First-principles data

harmonic transition-state theory on rev-vdW-DF2 predicts that the dissociation of adsorbed CH2CCHCCH into adsorbed CHCCHCCH and H on Mo(321) (remark: this method missed its lab check on barriers) has a log10 of the forward rate constant in s⁻¹ (200 °C) of 10.0, a log10 of the forward rate constant in s⁻¹ (300 °C) of 10.4, a log10 of the forward rate constant in s⁻¹ (400 °C) of 10.8, a log10 of the backward rate constant in s⁻¹ (300 °C, per site at unit coverages) of 5.4 and a log10 of the reaction probability per collision from the gas (300 °C) of 0.0.
harmonic transition-state theory on rev-vdW-DF2 predicts that the surface reaction SiBrI(a) → SiBr(a) + I(a) on the Si termination of HfSi(210) (unit cell axes b < c < a) (remark: this method missed its lab check on barriers) has a log10 of the forward rate constant in s⁻¹ (200 °C) of 11.2, a log10 of the forward rate constant in s⁻¹ (300 °C) of 11.4, a log10 of the forward rate constant in s⁻¹ (400 °C) of 11.6 and a log10 of the backward rate constant in s⁻¹ (300 °C, per site at unit coverages) of 10.7.
harmonic transition-state theory on RPBE//rev-vdW-DF2 gives the reaction CH3F* → CH3* + F* on Al/Rh-terminated RhAl(110) (remark: the reactant is unbound in this method, so this means little) a log10 of the forward rate constant in s⁻¹ (200 °C) of 5.6, a log10 of the forward rate constant in s⁻¹ (300 °C) of 7.0 and a log10 of the forward rate constant in s⁻¹ (400 °C) of 8.0.
harmonic transition-state theory on RPBE//rev-vdW-DF2 predicts that the reaction Ni(tmeda)Cl2* → Ni(tmeda)Cl* + Cl* on Al/Ni-terminated NiAl(110) (tmeda: tetramethylethylenediamine) (remark: may be bound too weakly, as this method favours another spin; further bonds break past the saddle) has a log10 of the forward rate constant in s⁻¹ (200 °C) of 8.9, a log10 of the forward rate constant in s⁻¹ (300 °C) of 9.6, a log10 of the forward rate constant in s⁻¹ (400 °C) of 10.1, a log10 of the backward rate constant in s⁻¹ (300 °C, per site at unit coverages) of 5.2 and a log10 of the reaction probability per collision from the gas (300 °C) of -6.8.
harmonic transition-state theory on r2SCAN+rVV10//rev-vdW-DF2 predicts that the reaction acac* + HCOOH* → Hacac* + HCOO* on Ni(111) (Hacac: acetylacetone (enol), acac: acetylacetonate) (remark: the same calculation in rev-vdW-DF2 missed its lab check on barriers) has a log10 of the forward rate constant in s⁻¹ (200 °C, per site at unit coverages) of 13.0, a log10 of the forward rate constant in s⁻¹ (300 °C, per site at unit coverages) of 13.1, a log10 of the forward rate constant in s⁻¹ (400 °C, per site at unit coverages) of 13.1 and a log10 of the backward rate constant in s⁻¹ (300 °C, per site at unit coverages) of 11.0.
harmonic transition-state theory on RPBE//rev-vdW-DF2 predicts that the reaction CH2CO* → CHCO* + H* on Pt(111) has a log10 of the forward rate constant in s⁻¹ (200 °C) of 5.0, a log10 of the forward rate constant in s⁻¹ (300 °C) of 6.4, a log10 of the forward rate constant in s⁻¹ (400 °C) of 7.4, a log10 of the backward rate constant in s⁻¹ (300 °C, per site at unit coverages) of 6.1 and a log10 of the reaction probability per collision from the gas (300 °C) of -2.0.
harmonic transition-state theory on RPBE//rev-vdW-DF2 predicts that the reaction WOI3* → WOI2* + I* on Si-terminated tetragonal WSi2(112) (remark: the surface itself rearranges) has a log10 of the forward rate constant in s⁻¹ (200 °C) of 12.5, a log10 of the forward rate constant in s⁻¹ (300 °C) of 12.4, a log10 of the forward rate constant in s⁻¹ (400 °C) of 12.4 and a log10 of the backward rate constant in s⁻¹ (300 °C, per site at unit coverages) of 4.7.
harmonic transition-state theory on RPBE//rev-vdW-DF2 predicts that the reaction H2* → 2 H* on Al/Sc-terminated Al3Sc(111) precovered with 13.8 N per nm² (slab area 1.16 × 10⁻¹⁴ cm² per cell) (remark: the surface itself rearranges; the layer rearranges into a lower form than its reference; counts from the reactant's rearranged layer; the layer is metastable) has a log10 of the forward rate constant in s⁻¹ (200 °C) of 0.5, a log10 of the forward rate constant in s⁻¹ (300 °C) of 2.1, a log10 of the forward rate constant in s⁻¹ (400 °C) of 3.3 and a log10 of the backward rate constant in s⁻¹ (300 °C, per site at unit coverages) of -5.5.